First-principles data

DFT (PBEsol) run on Sc₅Co₂ in C2/c (remark: without LO-TO splitting) finished: highest optical phonon frequency at Γ = 251 cm^-1
HSE12 run on ZnIn₂TiO₆ in R3 finished: calculated widest band gap in the vicinity of the Fermi level = 4.494 eV, calculated energy of the lowest unoccupied state relative to the highest occupied state = 4.494 eV
HSE06 hybrid DFT run on Ba₃Sr₄O₇ in Immm, point defect Se_{O} (site 4 of 4), 1 in 14 finished: calculated widest band gap in the vicinity of the Fermi level = 3.571 eV, calculated energy of the lowest unoccupied state relative to the highest occupied state = 3.571 eV
TM run on Hf₂AlSi₂ in Immm, point defect V_{Al}⁰, 30-atom cell finished: D(E) averaged from about 0.4 eV below to about 0.4 eV above E_F = 0.351 states/eV per atom
PET-OMat-S+D3(BJ) (machine-learned potential) run on Ga4NAs2Sb in I-42m finished: volume = 20.5 Å³/atom
PET-MAD-S 1.6 (machine-learned potential) run on LuPtP in P6̄m2, (112̄0) facet, 8.1 Å film finished: surface formation energy = 1.59 J/m^2
r2SCAN+rVV10 run on Y3Sc7 in C2/m finished: D(E) averaged from about 0.2 eV below to about 0.2 eV above E_F = 1.808 states/eV per atom
r2SCAN+SOC run on ordered IrGa₀.₂Al₀.₈ in P4/mmm, point defect Ir_{Al}⁰ (site 2 of 2), 40-atom cell finished: D(E) averaged from about 0.4 eV below to about 0.4 eV above E_F = 0.368 states/eV per atom
r2SCAN meta-GGA run on Fr₂NaAlCl₆ in Fm3̄m, (110) facet, 7.3 Å film finished: calculated minimum vertical band gap = 4.636 eV
r2SCAN meta-GGA run on In₅Ga₂P₇ in R3m, point defect Sn_{Ga} (site 1 of 2), 1 in 6 finished: cell parameter a = 4.117 Å, c-axis length = 70.16 Å, mean dopant–neighbour distance over the 4 closest atoms = 2.642 Å, volume change per atom = 1.420 %
r2SCAN meta-GGA run on MoAl in Fd3̄m, (001) facet, 6.2 Å film finished: surface formation energy = 2.40 J/m^2
r2SCAN meta-GGA run on CoAl₆Ge₂ in P31m, point defect V_{Al}⁰ (10-fold site), 27-atom cell finished: D(E) averaged from about 0.4 eV below to about 0.4 eV above E_F = 0.293 states/eV per atom